* amorphous InGaZnO4, O atom (bonded to 1 In, 1 Ga and 2 Zn; 3.15 Å from the defect) at an O vacancy holding two H (charge +2; as one H on metal and a hydroxyl; the missing O was bonded to 1 Ga and 3 Zn; nearest metals Zn at 1.8 Å, Zn at 1.9 Å, Zn at 2.7 Å, Ga at 3.1 Å and In at 3.4 Å): r²SCAN (remark: such values missed their lab check; a learned potential made the glass; the sign means little, as η is near 1) ¹⁷O quadrupolar coupling constant C_Q 1.97 MHz, EFG asymmetry parameter η 0.96